First-principles data

r2SCAN gives La2MnIr2 in Immm a ηQ(La) of 0.21. r2SCAN with HSE06 band edges predicts that a tin-on-magnesium antisite in MgSn(BO3)2 in R-3 (in the growth that favours it most) (remark: further charges may be stable) has a ΔHf (EF = E_VBM + Eg/2) of -0.02 eV. r2SCAN with HSE06 band edges predicts that a substitutional niobium impurity at the hafnium site in MgHf2O5 in Cmcm (in the growth that favours it most) has a formation energy at the VBM for charge state +1 of -3.71 eV, a formation energy at the VBM for charge state 0 of 0.60 eV, a formation energy at the VBM for charge state -1 of 5.94 eV, a formation energy at the VBM for charge state -2 of 12.16 eV and a formation energy at the VBM for charge state -3 of 18.61 eV. r2SCAN gives melt-quenched amorphous As–Te–Se (8 at.% As, 27 at.% Te and 65 at.% Se) a zero-frequency dielectric constant of 13.137.